First-principles data

Task: estimate the PBE result for antifluorite sodium sulfide.
Answer: K0 28 GPa
As measured, Na2S (Fm-3m) has a bulk modulus of 49.4 GPa (antifluorite).